DFT results

SOGGA predicts that Cd$_5$S$_2$Se$_3$ (Imm2) has an atomic volume of 26.5 A^3/atom.
PBEsol predicts that Hf2ZnC (P63/mmc) (remark: without LO-TO splitting) has a highest-frequency Γ mode without LO–TO splitting of 594 cm^-1.
HISS gives Cu$_2$GaSr (C2/m) a near-Fermi-level density of states (DOS, window half-width ≈ 0.2 eV) of 0.378 states/eV per atom and an average electron speed at the Fermi level of 7.653 10⁵ m/s.
r2SCAN gives CN$_3$Nb$_3$Ta (P4mm) an E$_f$ of -1.01 eV per atom.
PBEsol+D3(BJ) predicts that Mg$_2$S$_3$TeZn$_2$ (Cmmm) (lattice fixed to that of Mg$_2$Cd$_2$S$_3$Te) has a near-Fermi-level density of states (DOS, window half-width ≈ 0.2 eV) of 0.138 states/eV per atom.
PBEsol gives BaCo$_2$Si$_2$ (I4/mmm) an E$_f$ of -0.52 eV per atom.
AM05 gives C$_2$GaInMn$_6$ (Fm$\bar{3}$m) (+2% axial strain in the [001] direction) a near-Fermi-level density of states (DOS, window half-width ≈ 0.2 eV) of 1.035 states/eV per atom, a spin polarization near the Fermi level of -11.96 % and a largest on-site spin moment of 2.876 Bohr magnetons.
MACE-MPA-0 (machine-learned potential) predicts that ytterbium oxyselenide (P$\bar{3}$m1) (remark: doubtful: it relaxed to a cell whose proportions differ from the given one's by over 8%) has an E$_f$ of -2.25 eV per atom.
PET-MAD-S 1.6 (machine-learned potential) predicts that AlIn$_2$Pd$_9$ (Immm) (under biaxial strain of +2.4% in the (001) plane, other dimensions fixed) has an energy relative to the unstrained structure of 16.33 meV/atom and a half-trace of the in-plane stress tensor (compression negative) of 6.629 GPa.
r2SCAN predicts that Al$_3$In$_2$N$_5$ (R3m) (external pressure of 15 GPa) has a static k value of 8.9.
HISS gives Ag$_2$GePbSr (Imm2) (lattice fixed to that of SrAg$_2$GaGe) a calculated band gap E$_g$ of 0.00 eV.
SOGGA11 predicts that CaScZn$_4$ (Pmmm) has an E$_f$ of -0.30 eV per atom.
PET-MAD-S 1.6 (machine-learned potential) gives In3Ga2AsP4 (R3m) (remark: without LO-TO splitting) a highest-frequency Γ mode without LO–TO splitting of 367 cm^-1.
GW (G₀W₀@r2SCAN) gives Cd$_5$Se$_6$Zn (P3m1) (lattice fixed to that of Cd$_5$ZnS$_6$) a calculated band gap E$_g$ of 1.85 eV.
LDA gives CdPt$_2$Ru (P4/mmm) (remark: doubtful: it includes the strain energy of another functional's geometry) an E$_f$ of -0.07 eV per atom.
CAM-B3LYP gives yttrium scandate (R3c) an atomic volume of 12.9 A^3/atom.
LDA predicts that AlPSi (R3m) (under biaxial strain of +2.25% in the (11$\bar{2}$0) plane, other dimensions fixed) has a calculated direct band gap of 1.623 eV.
optPBE-vdW gives HKSe (R3m) a calculated direct band gap of 2.650 eV.
r2SCAN gives MoNb$_3$W$_2$ (P2/m) an atomic volume of 16.8 A^3/atom.
r2SCAN+D3(BJ) predicts that Te (P3221) has a calculated band gap E$_g$ of 0.90 eV. Experimentally, Te (helical chains) has a band gap of 0.33 eV.
mBEEF gives Au$_4$BP (P4/mmm) an atomic volume of 16.1 A^3/atom.
optB86b-vdW predicts that Zr3Zn2In (P4/mmm) has a near-Fermi-level density of states (DOS, window half-width ≈ 0.4 eV) of 0.830 states/eV per atom.
r2SCAN50 gives I$_6$SnSr$_2$ (C2/m) (biaxial ε$_∥$ = +3%, (001) plane) a calculated band gap E$_g$ of 5.02 eV.
PBEsol gives Ba2Rh4Ga2AsP (Amm2) a near-Fermi-level density of states (DOS, window half-width ≈ 0.4 eV) of 0.336 states/eV per atom, a G$_H$ of 45.47 GPa, a VRH-averaged elastic modulus E of 112.8 GPa, an ω$_{max}$(Γ) of the simulation cell of 364.7 cm^-1, a formation energy referenced to the I4mm phases of BaRh$_2$GaAs and BaRh$_2$GaP of 1.562 meV/atom and a polycrystalline Poisson's ratio ν (Hill average) of 0.240.